crystal & symmetry & functional & remark & result \\
\hline
Zn$_3$In$_5$ & Cmmm, No. 65 & DFT-r2SCAN & - & DOS at the Fermi level 0.37 per eV per atom \\
LaIrGa & P$\bar{6}$2m, No. 189 & DFT-r2SCAN & - & average QTAIM charge of La 1.43 e; average QTAIM charge of Ir -1.56 e; average QTAIM charge of Ga 0.12 e \\
AlP$_3$ & R$\bar{3}$m, No. 166 & DFT-r2SCAN & - & shear modulus of elasticity 41.5 GPa; Young's modulus 105 GPa; Poisson's ratio 0.27; D$_{calc}$ 2.91 g/cm3; bulk modulus under hydrostatic loading 71.5 GPa; universal anisotropy 1.2 \\
SrNiPdAs$_2$ & I$\bar{4}$m2, No. 119 & DFT-r2SCAN & - & ω$_p$ 4.64 eV; Fermi-surface rms average of v$_F$ 5.87 ×10⁵ m/s; figure of merit ρ$_{0λ}$ 13.7 ×10⁻¹⁶ Ω m²; lowest Drude plasma frequency 4.18 eV; max. plasma freq. 5.45 eV; product of resistivity and electron mean free path along the most favourable axis 10.6 ×10⁻¹⁶ Ω m² \\
SrIr2Si2 & Fddd & DFT-r2SCAN & - & L* 64; a* 6; CIE b* -3; metric chroma C*$_{ab}$ 6 \\
Ta2NbIn & P4/mmm & DFT-r2SCAN & - & Ta 5d PDOS per atom integrated over occupied states 4.0; centroid of the occupied Ta 5d PDOS (E$_F$ = 0) -2.00 eV; Nb 4d PDOS per atom integrated over occupied states 4.3; centroid of the occupied Nb 4d PDOS (E$_F$ = 0) -1.90 eV; In 5s PDOS per atom integrated over occupied states 1.0; centroid of the occupied In 5s PDOS (E$_F$ = 0) -6.94 eV \\
CrPt$_3$Cu$_2$ & Cmmm, No. 65 & DFT-r2SCAN & - & first-neighbor distance r(Pt–Cu) 2.64 Å; first-neighbor distance r(Cr–Pt) 2.65 Å \\
Sc$_6$ZnIn$_3$ & P2$_1$/m, No. 11 & DFT-r2SCAN & - & magnetization 0.13 T; spin polarization at the Fermi level 19 % \\
La$_2$NiRhGe$_4$ & Amm2, No. 38 & DFT-r2SCAN & - & (ρλ)_max (worst transport axis) 36.6 ×10⁻¹⁶ Ω m² \\
Ca$_6$PtAg$_5$ & Cmmm, No. 65 & DFT-r2SCAN & - & ε$_2$ at 0.5 eV excluding the intraband (Drude) term 19; ε$_2$ at 0.75 eV excluding the intraband (Drude) term 8.0; ε$_2$ at 1 eV excluding the intraband (Drude) term 7.7; ε$_2$ at 1.25 eV excluding the intraband (Drude) term 11; ε$_2$ at 1.5 eV excluding the intraband (Drude) term 10; ε$_2$ at 2 eV excluding the intraband (Drude) term 7.7 \\
HfNbGa6 & P4/mmm & DFT-r2SCAN & - & V$_{zz}$ at the Hf nucleus -2.73 ×10²¹ V/m²; EFG asymmetry (Hf) 0.00; Hf quadrupolar coupling constant C$_Q$ (absolute value) 222 MHz; Hf NQR frequency ν$_{NQR}$ (highest line) 47.6 MHz; V$_{zz}$ at the Nb nucleus -6.51 ×10²¹ V/m²; EFG asymmetry (Nb) 0.00 \\
Ca6Cu2Sn7 & C2/m & DFT-r2SCAN & - & ε$_2$ at 0.5 eV excluding the intraband (Drude) term 27; ε$_2$ at 0.75 eV excluding the intraband (Drude) term 14; ε$_2$ at 1 eV excluding the intraband (Drude) term 12; ε$_2$ at 1.25 eV excluding the intraband (Drude) term 13; ε$_2$ at 1.5 eV excluding the intraband (Drude) term 15; ε$_2$ at 2 eV excluding the intraband (Drude) term 16 \\
Ca$_3$Pd$_3$Sn & Cmcm, No. 63 & DFT-r2SCAN & metallic, and in good metals electrons carry most of the heat & bulk modulus divided by modulus of rigidity 3.14; speed of sound (longitudinal) 3.89 km/s; shear wave velocity 1.84 km/s; average speed of sound 2.07 km/s; Debye characteristic temperature 216 K; glass limit of κ$_{lat}$ 0.52 W/(m·K) \\
Sc$_4$ZrIn$_5$ & P4/mmm, No. 123 & DFT-r2SCAN & - & ħω_p (intraband, unscreened) 3.50 eV; smallest principal Drude plasma energy ħω_p 2.06 eV; lowest plasmon energy 13.35 eV; α$_s$ (opaque sample) 48 %; VLT (10 nm film) 26 %; hyperbolic bandwidth 0.00 eV \\
InGa & C2/m, No. 12 & DFT-r2SCAN & - & V/N 22.6 Å3/atom \\
CrRhAl$_2$ & Fm$\bar{3}$m, No. 225 & DFT-r2SCAN & - & E$_f$ -0.67 eV/atom \\